| Formula | Case | Theory | Result |
|---|---|---|---|
| gaseous RuI2(CO)4 | name: tetracarbonyldiiodoruthenium | ωB97M-V//ωB97X-D3(BJ) | Ru 4d component of the MO hosting the attached electron after dissociation of the anion 43 %; C 2p component of the MO hosting the attached electron after dissociation of the anion 15 %; I 5p component of the MO hosting the attached electron after dissociation of the anion 14 %; C 2s component of the MO hosting the attached electron after dissociation of the anion 14 %; O 2p component of the MO hosting the attached electron after dissociation of the anion 6 %; excess-electron orbital weight outside the occupied shells of the isolated atoms (dissociated anion) 6 % |
| gaseous Ru(CO)4(N2) | name: tetracarbonyl(dinitrogen)ruthenium | ωB97M-V//ωB97X-D3(BJ) | Ru 4d component of the MO hosting the attached electron after dissociation of the anion 35 %; C 2p component of the MO hosting the attached electron after dissociation of the anion 30 %; O 2p component of the MO hosting the attached electron after dissociation of the anion 14 %; C 2s component of the MO hosting the attached electron after dissociation of the anion 11 %; excess-electron orbital weight outside the occupied shells of the isolated atoms (dissociated anion) 7 %; RMS radius of the excess-electron orbital in the fragmented anion 1.9 Å |